Relaxed structures from a DFT study of acetic acid adsorbed on bare Ag(111)

They can include metastable forms and reference structures, such as a clean host or a free molecule. Learned potentials proposed many of the starting structures, and made any amorphous part.

A slab (Ag64C2H4O2), relaxed in r2SCAN+rVV10 with the first 32 atoms held:
72
Lattice="11.5303 0 0 -5.7651 9.9855 0 0 0 28" pbc="T T F"
Ag 0 1.664 5
Ag 2.883 1.664 5
Ag 5.765 1.664 5
Ag 8.648 1.664 5
Ag -1.441 4.161 5
Ag 1.441 4.161 5
Ag 4.324 4.161 5
Ag 7.206 4.161 5
Ag -2.883 6.657 5
Ag 0 6.657 5
Ag 2.883 6.657 5
Ag 5.765 6.657 5
Ag -4.324 9.153 5
Ag -1.441 9.153 5
Ag 1.441 9.153 5
Ag 4.324 9.153 5
Ag 1.441 0.832 7.354
Ag 4.324 0.832 7.354
Ag 7.206 0.832 7.354
Ag 10.089 0.832 7.354
Ag 0 3.329 7.354
Ag 2.883 3.329 7.354
Ag 5.765 3.329 7.354
Ag 8.648 3.329 7.354
Ag -1.441 5.825 7.354
Ag 1.441 5.825 7.354
Ag 4.324 5.825 7.354
Ag 7.206 5.825 7.354
Ag -2.883 8.321 7.354
Ag 0 8.321 7.354
Ag 2.883 8.321 7.354
Ag 5.765 8.321 7.354
Ag 2.857 0.012 9.681
Ag 5.743 0.023 9.701
Ag 8.625 0.013 9.688
Ag 11.508 0.014 9.692
Ag 1.417 2.512 9.683
Ag 4.308 2.508 9.701
Ag 7.178 2.508 9.706
Ag 10.068 2.511 9.686
Ag -0.022 5.007 9.69
Ag 2.857 5.007 9.685
Ag 5.742 5.007 9.689
Ag 8.627 5.007 9.687
Ag -1.464 7.499 9.685
Ag 1.418 7.501 9.685
Ag 4.301 7.502 9.69
Ag 7.183 7.504 9.693
Ag -0.023 1.68 12.036
Ag 2.843 1.676 12.019
Ag 8.641 1.677 12.017
Ag -1.464 4.176 12.032
Ag 1.415 4.175 12.031
Ag 4.29 4.189 12.022
Ag 7.187 4.193 12.02
Ag -2.907 6.673 12.036
Ag -0.025 6.671 12.032
Ag 2.857 6.672 12.035
Ag 5.739 6.676 12.037
Ag -4.349 9.17 12.041
Ag -1.476 9.16 12.017
Ag 1.422 9.155 12.021
Ag 4.302 9.166 12.033
Ag 5.733 1.674 12.064
H 4.113 0.736 14.218
O 6.112 1.907 14.467
O 4.268 0.839 15.185
C 5.403 1.505 15.373
C 5.712 1.711 16.82
H 6.661 2.226 16.924
H 5.741 0.748 17.329
H 4.913 2.295 17.279

A slab (Ag64C2H4O2), relaxed in r2SCAN+rVV10 with the first 32 atoms held:
72
Lattice="11.5303 0 0 -5.7651 9.9855 0 0 0 28" pbc="T T F"
Ag 0 1.664 5
Ag 2.883 1.664 5
Ag 5.765 1.664 5
Ag 8.648 1.664 5
Ag -1.441 4.161 5
Ag 1.441 4.161 5
Ag 4.324 4.161 5
Ag 7.206 4.161 5
Ag -2.883 6.657 5
Ag 0 6.657 5
Ag 2.883 6.657 5
Ag 5.765 6.657 5
Ag -4.324 9.153 5
Ag -1.441 9.153 5
Ag 1.441 9.153 5
Ag 4.324 9.153 5
Ag 1.441 0.832 7.354
Ag 4.324 0.832 7.354
Ag 7.206 0.832 7.354
Ag 10.089 0.832 7.354
Ag 0 3.329 7.354
Ag 2.883 3.329 7.354
Ag 5.765 3.329 7.354
Ag 8.648 3.329 7.354
Ag -1.441 5.825 7.354
Ag 1.441 5.825 7.354
Ag 4.324 5.825 7.354
Ag 7.206 5.825 7.354
Ag -2.883 8.321 7.354
Ag 0 8.321 7.354
Ag 2.883 8.321 7.354
Ag 5.765 8.321 7.354
Ag 2.859 0.013 9.69
Ag 5.742 0.014 9.692
Ag 8.625 0.01 9.685
Ag 11.506 0.012 9.688
Ag 1.418 2.508 9.689
Ag 4.301 2.509 9.692
Ag 7.181 2.507 9.682
Ag 10.067 2.517 9.701
Ag -0.029 5.005 9.705
Ag 2.86 5.007 9.686
Ag 5.739 5.009 9.683
Ag 8.631 5.004 9.698
Ag -1.463 7.503 9.689
Ag 1.42 7.503 9.688
Ag 4.3 7.504 9.691
Ag 7.179 7.504 9.683
Ag -0.021 1.667 12.029
Ag 2.86 1.675 12.034
Ag 5.739 1.678 12.039
Ag 8.615 1.67 12.022
Ag 1.432 4.172 12.019
Ag 4.298 4.176 12.036
Ag 7.162 4.171 12.009
Ag -2.918 6.688 12.012
Ag -0.019 6.687 12.022
Ag 2.859 6.672 12.033
Ag 5.739 6.672 12.033
Ag -4.351 9.168 12.038
Ag -1.468 9.171 12.037
Ag 1.417 9.169 12.037
Ag 4.298 9.166 12.035
Ag -1.467 4.16 12.059
H 8.414 3.188 14.318
O -1.436 4.779 14.451
O 8.229 3.719 15.122
C -2.378 4.676 15.219
H -3.361 6.378 15.948
C -2.654 5.635 16.328
H -1.738 6.143 16.613
H 8.413 5.137 17.177

A slab (Ag64C2H4O2), relaxed in r2SCAN+rVV10 with the first 32 atoms held:
72
Lattice="11.5303 0 0 -5.7651 9.9855 0 0 0 28" pbc="T T F"
Ag 0 1.664 5
Ag 2.883 1.664 5
Ag 5.765 1.664 5
Ag 8.648 1.664 5
Ag -1.441 4.161 5
Ag 1.441 4.161 5
Ag 4.324 4.161 5
Ag 7.206 4.161 5
Ag -2.883 6.657 5
Ag 0 6.657 5
Ag 2.883 6.657 5
Ag 5.765 6.657 5
Ag -4.324 9.153 5
Ag -1.441 9.153 5
Ag 1.441 9.153 5
Ag 4.324 9.153 5
Ag 1.441 0.832 7.354
Ag 4.324 0.832 7.354
Ag 7.206 0.832 7.354
Ag 10.089 0.832 7.354
Ag 0 3.329 7.354
Ag 2.883 3.329 7.354
Ag 5.765 3.329 7.354
Ag 8.648 3.329 7.354
Ag -1.441 5.825 7.354
Ag 1.441 5.825 7.354
Ag 4.324 5.825 7.354
Ag 7.206 5.825 7.354
Ag -2.883 8.321 7.354
Ag 0 8.321 7.354
Ag 2.883 8.321 7.354
Ag 5.765 8.321 7.354
Ag 2.858 0.012 9.685
Ag 5.741 0.013 9.69
Ag 8.624 0.014 9.691
Ag 11.507 0.012 9.688
Ag 1.417 2.518 9.706
Ag 4.3 2.51 9.69
Ag 7.183 2.511 9.69
Ag 10.064 2.508 9.685
Ag -0.015 5.002 9.698
Ag 2.852 5.003 9.706
Ag 5.743 5.008 9.686
Ag 8.622 5.009 9.681
Ag -1.468 7.504 9.681
Ag 1.418 7.505 9.685
Ag 4.302 7.504 9.688
Ag 7.184 7.502 9.692
Ag -0.037 1.67 12.024
Ag 2.864 1.665 12.018
Ag 5.743 1.677 12.033
Ag 8.618 1.679 12.036
Ag -1.483 4.176 12.016
Ag 4.315 4.176 12.018
Ag 7.182 4.176 12.034
Ag -2.907 6.671 12.036
Ag -0.035 6.686 12.016
Ag 2.859 6.687 12.022
Ag 5.741 6.673 12.032
Ag -4.35 9.166 12.032
Ag -1.467 9.167 12.034
Ag 1.413 9.171 12.036
Ag 4.297 9.169 12.036
Ag 1.405 4.18 12.069
H -0.273 5.124 14.202
O 1.778 4.051 14.484
O -0.096 5.09 15.17
C 1.072 4.488 15.376
C 1.426 4.417 16.826
H 2.348 3.859 16.954
H 1.544 5.429 17.215
H 0.613 3.95 17.382

A slab (Ag64C2H4O2), relaxed in r2SCAN+rVV10 with the first 32 atoms held:
72
Lattice="11.5303 0 0 -5.7651 9.9855 0 0 0 28" pbc="T T F"
Ag 0 1.664 5
Ag 2.883 1.664 5
Ag 5.765 1.664 5
Ag 8.648 1.664 5
Ag -1.441 4.161 5
Ag 1.441 4.161 5
Ag 4.324 4.161 5
Ag 7.206 4.161 5
Ag -2.883 6.657 5
Ag 0 6.657 5
Ag 2.883 6.657 5
Ag 5.765 6.657 5
Ag -4.324 9.153 5
Ag -1.441 9.153 5
Ag 1.441 9.153 5
Ag 4.324 9.153 5
Ag 1.441 0.832 7.354
Ag 4.324 0.832 7.354
Ag 7.206 0.832 7.354
Ag 10.089 0.832 7.354
Ag 0 3.329 7.354
Ag 2.883 3.329 7.354
Ag 5.765 3.329 7.354
Ag 8.648 3.329 7.354
Ag -1.441 5.825 7.354
Ag 1.441 5.825 7.354
Ag 4.324 5.825 7.354
Ag 7.206 5.825 7.354
Ag -2.883 8.321 7.354
Ag 0 8.321 7.354
Ag 2.883 8.321 7.354
Ag 5.765 8.321 7.354
Ag 2.857 0.013 9.687
Ag 5.742 0.022 9.698
Ag 8.626 0.012 9.683
Ag 11.507 0.014 9.691
Ag 1.418 2.511 9.689
Ag 4.305 2.507 9.703
Ag 7.178 2.509 9.702
Ag 10.07 2.513 9.683
Ag -0.023 5.008 9.691
Ag 2.857 5.007 9.685
Ag 5.742 5.006 9.691
Ag 8.626 5.007 9.689
Ag -1.465 7.5 9.686
Ag 1.417 7.498 9.682
Ag 4.3 7.503 9.691
Ag 7.184 7.504 9.693
Ag -0.025 1.68 12.04
Ag 2.844 1.676 12.031
Ag 8.644 1.677 12.008
Ag -1.465 4.176 12.035
Ag 1.413 4.177 12.032
Ag 4.29 4.189 12.02
Ag 7.188 4.19 12.024
Ag -2.907 6.674 12.038
Ag -0.026 6.673 12.037
Ag 2.856 6.672 12.034
Ag 5.738 6.676 12.036
Ag -4.351 9.168 12.037
Ag -1.471 9.161 12.025
Ag 1.424 9.154 12.01
Ag 4.3 9.168 12.036
Ag 5.726 1.674 12.055
H -0.022 9.761 14.403
O 6.286 2.021 14.456
O 0.638 9.864 15.118
C 6.781 1.158 15.16
H 8.834 1.162 15.573
C 7.907 1.397 16.107
H 7.932 2.444 16.395
H 7.846 0.744 16.974

A slab (Ag64C2H4O2), relaxed in rev-vdW-DF2 with the first 32 atoms held:
72
Lattice="11.6167 0 0 -5.8084 10.0604 0 0 0 28.21" pbc="T T F"
Ag 0 1.676 5.037
Ag 2.905 1.676 5.037
Ag 5.808 1.676 5.037
Ag 8.713 1.676 5.037
Ag -1.452 4.192 5.037
Ag 1.452 4.192 5.037
Ag 4.356 4.192 5.037
Ag 7.26 4.192 5.037
Ag -2.905 6.707 5.037
Ag 0 6.707 5.037
Ag 2.905 6.707 5.037
Ag 5.808 6.707 5.037
Ag -4.356 9.222 5.037
Ag -1.452 9.222 5.037
Ag 1.452 9.222 5.037
Ag 4.356 9.222 5.037
Ag 1.452 0.838 7.409
Ag 4.356 0.838 7.409
Ag 7.26 0.838 7.409
Ag 10.165 0.838 7.409
Ag 0 3.354 7.409
Ag 2.905 3.354 7.409
Ag 5.808 3.354 7.409
Ag 8.713 3.354 7.409
Ag -1.452 5.869 7.409
Ag 1.452 5.869 7.409
Ag 4.356 5.869 7.409
Ag 7.26 5.869 7.409
Ag -2.905 8.383 7.409
Ag 0 8.383 7.409
Ag 2.905 8.383 7.409
Ag 5.808 8.383 7.409
Ag 2.879 0.012 9.753
Ag 5.787 0.023 9.774
Ag 8.69 0.013 9.76
Ag 11.594 0.014 9.764
Ag 1.428 2.531 9.755
Ag 4.342 2.526 9.773
Ag 7.231 2.526 9.779
Ag 10.143 2.53 9.758
Ag -0.022 5.045 9.763
Ag 2.879 5.044 9.757
Ag 5.785 5.045 9.761
Ag 8.692 5.045 9.759
Ag -1.474 7.555 9.757
Ag 1.429 7.557 9.758
Ag 4.333 7.558 9.762
Ag 7.237 7.56 9.765
Ag -0.023 1.693 12.126
Ag 2.865 1.688 12.107
Ag 8.704 1.69 12.108
Ag -1.475 4.208 12.123
Ag 1.427 4.207 12.123
Ag 4.324 4.22 12.113
Ag 7.241 4.222 12.11
Ag -2.928 6.723 12.127
Ag -0.025 6.721 12.124
Ag 2.879 6.721 12.127
Ag 5.783 6.726 12.128
Ag -4.381 9.238 12.131
Ag -1.487 9.229 12.108
Ag 1.433 9.225 12.113
Ag 4.335 9.235 12.125
Ag 5.776 1.686 12.164
H 4.091 0.71 14.343
O 6.086 1.911 14.636
O 4.214 0.837 15.322
C 5.342 1.528 15.532
C 5.585 1.802 16.987
H 6.599 2.186 17.127
H 4.858 2.553 17.332
H 5.425 0.893 17.581

A slab (Ag64C2H4O2), relaxed in vdW-DF2 with the first 32 atoms held:
72
Lattice="12.2405 0 0 -6.1203 10.6006 0 0 0 29.7248" pbc="T T F"
Ag 0 1.767 5.308
Ag 3.061 1.767 5.308
Ag 6.12 1.767 5.308
Ag 9.181 1.767 5.308
Ag -1.53 4.417 5.308
Ag 1.53 4.417 5.308
Ag 4.59 4.417 5.308
Ag 7.65 4.417 5.308
Ag -3.061 7.067 5.308
Ag 0 7.067 5.308
Ag 3.061 7.067 5.308
Ag 6.12 7.067 5.308
Ag -4.59 9.717 5.308
Ag -1.53 9.717 5.308
Ag 1.53 9.717 5.308
Ag 4.59 9.717 5.308
Ag 1.53 0.883 7.807
Ag 4.59 0.883 7.807
Ag 7.65 0.883 7.807
Ag 10.71 0.883 7.807
Ag 0 3.534 7.807
Ag 3.061 3.534 7.807
Ag 6.12 3.534 7.807
Ag 9.181 3.534 7.807
Ag -1.53 6.184 7.807
Ag 1.53 6.184 7.807
Ag 4.59 6.184 7.807
Ag 7.65 6.184 7.807
Ag -3.061 8.834 7.807
Ag 0 8.834 7.807
Ag 3.061 8.834 7.807
Ag 6.12 8.834 7.807
Ag 3.048 0.004 10.28
Ag 6.113 0.011 10.302
Ag 9.174 0.004 10.288
Ag 12.232 0.005 10.293
Ag 1.52 2.658 10.283
Ag 4.587 2.654 10.301
Ag 7.637 2.654 10.309
Ag 10.704 2.657 10.285
Ag -0.008 5.306 10.293
Ag 3.049 5.307 10.285
Ag 6.111 5.308 10.288
Ag 9.175 5.307 10.286
Ag -1.538 7.952 10.286
Ag 1.521 7.953 10.286
Ag 4.582 7.956 10.291
Ag 7.641 7.957 10.294
Ag -0.003 1.772 12.805
Ag 3.039 1.766 12.785
Ag 6.109 1.768 12.811
Ag 9.195 1.769 12.782
Ag -1.533 4.421 12.802
Ag 1.525 4.42 12.802
Ag 4.576 4.435 12.787
Ag 7.651 4.438 12.786
Ag -3.064 7.072 12.801
Ag -0.005 7.07 12.801
Ag 3.054 7.07 12.805
Ag 6.114 7.075 12.806
Ag -4.597 9.722 12.809
Ag -1.547 9.713 12.784
Ag 1.533 9.707 12.786
Ag 4.588 9.719 12.804
H 4.348 0.753 15.247
O 6.386 1.919 15.492
O 4.513 0.836 16.214
C 5.687 1.505 16.406
C 6.006 1.664 17.876
H 6.946 2.195 17.99
H 6.069 0.682 18.347
H 5.202 2.213 18.37
